Within DFT-HSE06, gallium on the arsenic site near the Al₂O₃/In₀.₅Ga₀.₅As(110) interface (9.1 Å into the In0.5Ga0.5As from interface 2, the lower (110) face of In0.5Ga0.5As against Al2O3, at a site bonded to 2 Ga + 2 In) (remark: one site in one model; one charge is only metastable; this method missed its lab check) is found to have a thermodynamic charge transition level ε(+2/+1) referenced to the In₀.₅Ga₀.₅As valence band maximum of -0.23 eV, a (+2/+1) charge transition level below the CBM of In₀.₅Ga₀.₅As of 0.75 eV, a +2/+1 CTL referenced to the VBM of amorphous Al₂O₃ of 3.14 eV, an energy from the +2/+1 transition level up to the amorphous Al₂O₃ CBM of 2.29 eV, a thermodynamic charge transition level ε(+1/0) referenced to the In₀.₅Ga₀.₅As valence band maximum of -0.08 eV and a (+1/0) charge transition level below the CBM of In₀.₅Ga₀.₅As of 0.60 eV.